Computed values

T-phase (P42/nmc) ZrO2 (110) film with 4 layers of metal ions and vacuum on both sides, indices w.r.t. 3.6×3.6×5.2 Å cell, O swapped for 2 F on both sides, 2× per side per 26 Å²
functional: r2SCAN+rVV10
remark: not checked against measurements; the film left that phase as it relaxed, and what it became depends on the search
mean effective coordination number CN_eff for cation plane 1 from the top surface and its counterpart from the bottom surface: 6.9
mean effective coordination number CN_eff for cation plane 2 from the top surface and its counterpart from the bottom surface: 6.8

a free-standing (01-12) film of 3 cation layers cut from α (corundum, R-3c) Al2O3, indexed on a 4.8 × 4.8 × 13.0 Å cell, bare
functional: r2SCAN+rVV10
remark: not checked against measurements
effective co-ordination number of cation layer 1, counting inwards from the face whose vacuum level is higher: 3.8
effective co-ordination number of cation layer 2, counting inwards from the face whose vacuum level is higher: 5.5
effective co-ordination number of cation layer 3, counting inwards from the face whose vacuum level is higher: 4.7